According to r²SCAN, with a core hole, Sr₃As₄ (Fdd2) (element: As) has a mean As 3d5/2 binding energy with a core hole of 40.10 eV and a range of the As 3d5/2 binding energies over the sites of 0.85 eV.